Calculated properties

At the PBEsol + Boltzmann transport with a constant mean free path level, ordered Na0.5Li2.5Sn2 (R3m, #160) (after r2SCAN structural relaxation) (remark: the same calculation in r2SCAN missed its lab check) shows a 1/(e·abs(mean RH)) at 295 K of 0.845 ×10²² cm⁻³ and a Hall mobility at 295 K normalized to a 1 nm mean free path of 2.08 cm²/Vs.
According to LAK on r2SCAN geometries, a Zn atom (bonded to 4 O; 3.35 Å from the defect) at an O vacancy (charge 0; the missing O was bonded to 2 In and 1 Zn; nearest metals In at 1.8 Å, In at 1.9 Å, Zn at 2.0 Å, Ga at 3.0 Å and Zn at 3.4 Å) in a-InGaZnO4 model prepared by cooling at 3 K/ps (remark: such values missed their lab check; a learned potential made the glass) has a ⁶⁷Zn NMR quadrupolar coupling parameter C_Q of 28.3 MHz.
At the RPBE//r2SCAN+rVV10 level, the reaction H(g) → H(surface) on initially unpassivated tungsten (110) surface with hydrogen adsorbed to an areal density of 1.2 atoms/nm² (in-plane supercell area: 0.85 nm2) (remark: r2SCAN+rVV10 missed its lab check) shows an integral reaction energy at this coverage, averaged from zero coverage of -2.89 eV.
According to HSE06 on r2SCAN geometries, a Ga atom (bonded to 4 O; 3.35 Å from the defect) at interstitial H (charge -1; as H on metal; nearest metals Ga at 1.5 Å, Ga at 2.8 Å, Ga at 3.1 Å, Ga at 3.3 Å and In at 3.4 Å) in amorphous In-Ga oxide (In:Ga = 1:5) (remark: such values missed their lab check; a learned potential made the glass; usually not the lowest form at this charge) has a nuclear quadrupole coupling constant C_Q of ⁷¹Ga of -19.1 MHz.
According to PBE0-D3(BJ), gaseous Cu(acac)(PMe3) (acac: acetylacetonato) has a Cu-O bond length (central atom to ligand) of 1.961 angstrom, a Cu-P bond length (central atom to ligand) of 2.122 angstrom, an intrinsic atomic orbital partial charge on the central copper of 0.63 e and an atoms-in-molecules (AIM) charge of the central Cu atom of 0.54 e.
At the rev-vdW-DF2 level, solid Mo(C10H9)(allyl)(CO)2 (C10H9 has SMILES Cc1cc2cccc[c-]2c1) (molecular crystal, space group P21/c, 4 formula units per primitive cell) shows a ρ_calc of 1.694 g/cm3 and a lattice parameter (unique axis) of 9.190 angstrom.
At the r2SCAN+rVV10//rev-vdW-DF2 level, the reaction Ti(N(CH3)2)2(CH3)Cl* → Ti(N(CH3)2)2Cl* + CH3* on Al-terminated Al3Ti(110) (remark: this method puts whole depositions too far uphill) shows a surface reaction energy ΔE, each adsorbate in its own cell of -0.01 eV.
According to transition-state theory on rev-vdW-DF2//r2SCAN+rVV10, the reaction Mo(cht)(CO)3 → Mo(cht)(CO)2* + CO (Mo(cht)(CO)3 = tricarbonyl(cycloheptatriene)molybdenum) at a full inhibitor layer of bis(dimethylamino)dimethylsilane (bound by SiMe2(NMe2)2 + H* → SiC4H12N* + C2H7N; 1.8 per nm²) on OH-terminated amorphous Al2O3 (7.2 OH nm⁻²) (1.11 nm² slab cell, gas phase at 10 Pa) (remark: not checked against measurements; from a constrained structure, not a true saddle; one patch of a glass that a learned potential made; the constraint may raise the top; the slab has a lower form; with estimated vibrations) has a log10 of the net turnover frequency in s⁻¹ at 150 °C, neglecting competing reactions of -26.7, a log10 of the net turnover frequency in s⁻¹ at 250 °C, neglecting competing reactions of -22.1 and a log10 of the net turnover frequency in s⁻¹ at 350 °C, neglecting competing reactions of -18.9.
According to LDA, polar o-Hf0.5Zr0.5O2 with 12.5% of the cations replaced by Y and 3.12% of the O sites left vacant as compensation (one Hf14Zr14Y4O62 quasi-random supercell as a single-domain (111) film, equibiaxial strain of -2%, Voigt axes set with 1 on the long axis and 3 on the polarization vector counted from the fluorite structure) (remark: not checked against measurements) has an effective piezoelectric coefficient d33,f of a clamped film along the film normal of -1.98 pm/V.
At the r2SCAN ΔSCF on r2SCAN+rVV10 geometries level, a C atom (in C11H21O2; bonded to H and 2 C) of reacted 2,2,6,6-tetramethyl-3,5-heptanedione (enol) (turned into C11H21O2 (with H from the slab, on Si)) on Si(100)-(2×1), with one H on each dimer atom (coverage 0.42 per nm²) (remark: not checked against measurements; other products may be lower) shows a core-level C 1s binding-energy shift (relative to C bonded to H and 2 C in gaseous Hthd) of -1.33 eV, an initial-state part of the C 1s shift (relative to C bonded to H and 2 C in gaseous Hthd) of -0.14 eV and a final-state (screening) part of the C 1s shift (relative to C bonded to H and 2 C in gaseous Hthd) of -1.19 eV.
According to harmonic transition-state theory on rev-vdW-DF2, the reaction of adsorbed MoCl5 with adsorbed Si to form adsorbed MoCl4 and adsorbed SiCl on the Si-terminated (110) facet of Mo5Si3 (remark: this method missed its lab check on barriers; a bond is so stretched that an adsorbate may be little more than its pieces; further bonds break past the saddle) has a log10(k_rev/s⁻¹) at 300 °C, per site at unit coverages of -6.1.
According to GGA-PBEsol, Ga/F co-substituted polar orthorhombic Hf0.5Zr0.5O2, Ga at 6.25% of the cation sublattice and F at 3.12% of the anion sublattice (mechanically free, single Hf15Zr15Ga2O62F2 SQS, monodomain, long axis as 1, polarization as 3, sign of P taken from the fluorite reference) (remark: not checked against measurements) has a stiffness tensor element c44 of 76 GPa, a stiffness tensor element c55 of 72 GPa and a stiffness tensor element c66 of 111 GPa.
At the ωB97M-V//ωB97X-D3(BJ) level, the gas-phase fragmentation of Ga(NH3) into atomic gallium and NH3 (remark: not checked against measurements) shows a bond dissociation energy D_0 of 0.32 eV.
At the optB88-vdW//rev-vdW-DF2 level, the elementary step SiCl2N(CH3)2* → SiClN(CH3)2* + Cl* on the Si-terminated (011) surface of PtSi (axes b < a < c) (remark: the same calculation in rev-vdW-DF2 missed its lab check) shows an activation energy from the adsorbed reactant of 0.57 eV.
According to r²SCAN, an O monovacancy neighboring an O monovacancy in monoclinic HfO2 (charge 0, on the O site with 4 Hf at 2.14 to 2.25 Å, atom: O with 4 Hf at 2.11 to 2.29 Å, 2.5 Å from the defect) (remark: the vacancy's electrons may be shared out unevenly) has a ground-state Bader charge of O of -1.37 e and a Δq_Bader(O) relative to the pristine bulk of -0.02 e.
At the r2SCAN+rVV10 level, cluster of 4 Pt atoms on Ir(111) (best structure from the search, no reaction with the substrate) (remark: this method missed its lab check; a larger cell may hold a lower, longer shape) shows a −E_form per atom of the adsorbed cluster, relative to isolated adatoms (positive = stable) of 0.35 eV, a detachment energy of one atom to an isolated adatom of 0.41 eV, an energy per atom relative to the bulk metal of 0.59 eV, an Eb = (E_slab + n E_atom − E_cluster/slab)/n of 5.52 eV and a splitting energy into 2-atom + 2-atom adsorbed clusters of 0.79 eV.
According to rev-vdW-DF2 on r2SCAN+rVV10 geometries, the reaction Ta-N + HF → Ta-F + H-N of one molecule with one Ta-N bond in amorphous Ta3N5 (lowest found in a search over such bonds) (remark: the same calculation in r2SCAN+rVV10 missed its lab check on reaction energies; a learned potential made the glass; the search is unsure in glasses with a metal; the attacked bond doesn't fully break) has an energy change on reaction, starting from the free gas and the gas-free glass (negative when favoured) of -1.64 eV.
At the LDA on r2SCAN+rVV10 geometries level, a free-standing rutile (P42/mnm) TiO2(100) slab with 6 cation layers (2×2 supercell, 1 H2O adsorbed on each surface per 54 Å² cell) (remark: not checked against measurements; sensitive to the arrangement of H) shows an absolute value of the vacuum-level discontinuity across the film of 0.01 eV.
According to HSE06 on r2SCAN+rVV10 geometries, charge-compensated Co-doped HfO2, space group Pbcn (No. 60), 9.38% cation-site doping, 4.69% of O sites vacant (stress-free, Hf29Co3O61 SQS supercell, one configuration) (remark: not checked against measurements) has a ΔE relative to the polar Pca2_1 phase of 61.5 meV per formula unit.
At the optB88-vdW//rev-vdW-DF2 level, MoF on Mo(110) with 8.0 preadsorbed N atoms per nm² (periodic surface cell of 1.12 square nanometres) (remark: the same calculation in rev-vdW-DF2 missed its lab check on clean surfaces) shows a formation energy E_f with respect to solid molybdenum and gaseous HF and H2 of -1.11 eV and a shift in adsorption energy vs. the clean surface (positive if weaker) of -0.62 eV.
At the PBEsol on rescaled r2SCAN geometries level, a freestanding 0.86-nm-diameter nanowire oriented along the [100] direction of NiSi2 (Fm-3m, #225) (24-atom Ni8Si16 repeat unit) (remark: run without spin, though it may be magnetic) shows a density of states at the Fermi level of 0.536 states/(eV atom).
According to DLPNO-CCSD(T)/CBS//B3LYP-D4 plus ωB97M-V/SMD solvation, the aqueous cleavage of the B-O bond of [B(OH)2F-OSiH3]⁻ (a cluster model of borosilicate glass) by acid hydrolysis with H3O⁺ (with 3 extra water molecules treated explicitly, 1 mol L⁻¹ etchant, via a dissociative pathway) (remark: this method missed its lab check) has an activation free energy at 25 °C (largest rise from the reactants or any earlier minimum) of 34.1 kJ mol⁻¹ and a base-10 logarithm of the per-bond Eyring rate in s⁻¹ at 25 °C and an etchant concentration of 1 mol L⁻¹ of 6.8.
According to RPBE + transition-state theory with r2SCAN vibrations, aluminum-on-gold-site plus gold monovacancy pair in AlAu (P2_1/m, #11) (lattice parameter β = 92 deg) (remark: the same calculation in r2SCAN missed its lab check on diffusion in compounds; a lower path may exist) has a base-10 logarithm of the b-axis defect diffusivity in cm²/s at 300 °C of -9.0.
According to rev-vdW-DF2, the reaction BH* → B* + H* on Cu(111) has a B-H bond length in the transition state (breaking bond) of 1.91 angstrom, an absolute value of the transition-state imaginary frequency, frozen slab of 594 cm^-1, a q_Bader(ads) at the TS of -0.24 e and a zero-point energy contribution to the forward activation barrier of -0.09 eV.